[r2SCAN] amorphous indium-zinc oxide (1:2 In:Zn), O atom (bonded to 5 Zn; 3.34 Å from the defect) at interstitial H (charge +1; as a hydroxyl; nearest metals Zn at 2.3 Å, Zn at 2.4 Å, In at 2.5 Å, Zn at 2.5 Å and Zn at 2.6 Å) (remark: such values missed their lab check; a learned potential made the glass): ¹⁷O quadrupolar coupling constant C_Q = 2.44 MHz, quadrupole asymmetry parameter η = 0.72
[optB88-vdW//rev-vdW-DF2] the reaction Ru(acac)3* → Ru(CH3C(O)CHC(CH2)O)(acac)2* + H* on Ru(10-15) precovered with 5.9 O per nm², 1.69 nm² cell, acac: acetylacetonate (remark: the same calculation in rev-vdW-DF2 missed its lab check on clean surfaces' barriers; the layer rearranges into a higher form than its reference, and a lower one may exist; the search may have missed a lower arrangement of the layer): activation energy (Ea) relative to the adsorbed reactant state = 0.62 eV, apparent activation energy relative to the gas-phase reactant = -2.83 eV, ΔΔE_TS (covered − clean, each vs. gas phase) = 2.24 eV
[transition-state theory on r2SCAN+rVV10] normal-density amorphous SiO2 generated by bond switching, one HCl molecule, at one cell's bottleneck, in a ring of 7 Si and 7 O atoms, centred 2.27 Å from the nearest atom of the undisturbed glass, closest contact H to O 1.92 Å (remark: not checked against measurements; the glass is a bond-switching model; the top is approximate, as no saddle converged; uncertain by an order of magnitude or more; a real film may be far more permeable): log₁₀[P/(mol m⁻¹ s⁻¹ Pa⁻¹)] (that cell, dilute gas, 200 °C) = -26.8, log₁₀[P/(mol m⁻¹ s⁻¹ Pa⁻¹)] (that cell, dilute gas, 400 °C) = -23.4, log₁₀[P/(mol m⁻¹ s⁻¹ Pa⁻¹)] (that cell, dilute gas, 900 °C) = -19.9
[r2SCAN+rVV10//rev-vdW-DF2] C2H5 on the (110) surface of molybdenum precovered with 5.3 bromine atoms per nm², 1.12 nm² surface supercell (remark: the same calculation in rev-vdW-DF2 missed its lab check on clean surfaces; the layer rearranges into a higher form than its reference, and a lower one may exist): E_form using CH4 gas and H2 gas as references = 1.10 eV, ΔΔE_ads vs. clean surface (positive = weaker binding) = 0.72 eV
[PBEsol] Pt (Fm-3m), P on Pt's site (remark: this method missed its lab check): ΔEf at a hydrostatic volume change ΔV/V0 = -1.5% = -2 meV, ΔEf at a hydrostatic volume change ΔV/V0 = +1.5% = -11 meV, formation energy shift under -2% in-plane biaxial strain on (111), energetically preferred orientation = -92 meV, formation energy shift under +2% in-plane biaxial strain on (111), energetically preferred orientation = -98 meV, formation enthalpy change with uniaxial loading along [100] to -1% strain, for the preferred defect orientation = -19 meV, formation enthalpy change with uniaxial loading along [100] to +1% strain, for the preferred defect orientation = -39 meV
[HSE06] cubic ordered AlSb0.125As0.875 (F-43m), F substitutional on As, site 24g of an ordered alloy, 4 Al neighbours, ⟨d⟩ = 2.47 Å: shortest F–Al bond length, q = +2 = 1.88 Å, Δr(F) from the lattice site, q = +2 = 1.07 Å, shortest F–Al bond length, q = 0 = 1.90 Å, Δr(F) from the lattice site, q = 0 = 1.30 Å
[ωB97X-D3(BJ)] entrance-channel complex of the gas-phase WO(C2H5)F3 + Zn(C2H5)2 → WO(C2H5)2F2 + Zn(C2H5)F exchange reaction, singlet state: d(Zn–F) for the bond formed by the reaction = 2.55 Å, Zn-F Mayer bond order (bond formed by the reaction) = 0.06
[RPBE//rev-vdW-DF2] Ir(hfac)(CO)2 adsorbed on Ir(211) precovered with 1.1 hfac per nm², 1.82 nm² cell, hfac: hexafluoroacetylacetonate (remark: the same calculation in rev-vdW-DF2 missed its lab check on clean surfaces; an adsorbed state may be short-lived): ΔΔE_ads vs. clean surface (positive = weaker binding) = 0.74 eV
[LAK ΔSCF on r2SCAN geometries] monoclinic ZrO2(010) between TiN(001) electrodes with 5.5 more O per nm², O atom (bonded to 1 Ti at 1.92 Å and 2 Zr at 2.02 to 2.27 Å; 2.8 Å from the defect's centre; 2.1 Å into the monoclinic ZrO2(010) from the electrode's outer plane) at C on N's site (in the electrode's outer plane) in a stack (remark: atoms' shifts narrowly missed their lab check; one small model of the interface): EB(O 1s, with defect) − EB(O 1s, same atom without defect) = -0.07 eV
[HSE06 on r2SCAN+rVV10 geometries] non-polar orthorhombic (Pbcn) ZrO2 with Se on 6.25% of the anion sites, no applied stress or strain, modeled with a Zr32O60Se4 cell (remark: not checked against measurements): calculated band gap (counting any defect levels) = 3.7 eV
[r2SCAN molecular dynamics] amorphous Si2N2O with 1.7 NH2, 3.4 OH and 3.4 NH per 100 Å², recoil ejection of Si(OH) from the surface, outward-normal kick to Si(OH) (1× Si-O, 2× Si-N surface bonds, Si at −2.26 Å relative to the highest atom), 1.18 nm² cell area, 0 K, one trajectory, 21.47 eV recoil (remark: a learned potential made the glass): angle of its flight from the normal (as the fragment of 1 Si, 1 N, 2 H and 1 O comes clear) = 38 degrees, kinetic energy of its lateral motion (as the fragment of 1 Si, 1 N, 2 H and 1 O comes clear) = 1.19 eV, kinetic energy of its rotation and vibration (as the fragment of 1 Si, 1 N, 2 H and 1 O comes clear) = 1.30 eV, kinetic energy of the slab (as the fragment of 1 Si, 1 N, 2 H and 1 O comes clear) = 3.43 eV, largest displacement in the slab (as the fragment of 1 Si, 1 N, 2 H and 1 O comes clear) = 2.54 Å
[DD-PBE0 on HSE06 geometries] wurtzite aluminum nitride (P63mc), complex of a N vacancy and a Zr substitutional on Al, charge 0, spin 1, about Cs symmetry, nucleus: Zr with 4 N at 2.10 to 2.86 Å, part of the defect and with the most spin: Voronoi atomic spin population ρ = 0.786 electrons